Computed values

crystal & symmetry & method & remark & magnetic moment [μ_B/atom] \\
\hline
divanadium trioxide & R$\bar{3}$ & r²SCAN & doubtful: it relaxed to a cell whose proportions differ from the given one's by over 8% & 0.80 \\